Calculated properties

Crystal & Case & Theory & Mean length of the stretching bonds [Å] \\
\hline
α-cristobalite SiO2(101) with 4.9 single silanols per nm² & band of the O-H stretch of weakly hydrogen-bonded OH bonded to Si (the lower in wavenumber of 2 such; 2 modes per cell) at the reacting site before the step O-H* + HfCl4 → O-HfCl3* + HCl, 1.6 nm² cell & PBEsol & 0.985 \\